Simulation summary

r²SCAN run on a-InGaZnO4 (low density, 5.24 g/cc), O atom (bonded to 1 In and 2 Ga; 3.10 Å from the defect) at interstitial H (charge +1; as a hydroxyl; nearest metals Ga at 2.4 Å, Ga at 2.5 Å, Ga at 2.5 Å, Ga at 2.6 Å and Zn at 2.8 Å) (remark: such values missed their lab check; a learned potential made the glass; the sign means little, as η is near 1) finished: ¹⁷O quadrupole coupling C_Q (eQV_zz/h) = 4.36 MHz, electric-field-gradient (EFG) asymmetry η = 0.97
HSE06 on r²SCAN geometries run on a-InZnO (In:Zn = 1:5), O atom (bonded to 2 In and 2 Zn; 3.89 Å from the defect) at interstitial H (charge -1; as H on metal; nearest metals Zn at 1.6 Å, Zn at 1.7 Å, Zn at 2.7 Å, Zn at 2.8 Å and In at 2.8 Å) (remark: such values missed their lab check; a learned potential made the glass; usually not the lowest form at this charge) finished: ¹⁷O quadrupole coupling C_Q (eQV_zz/h) = 3.09 MHz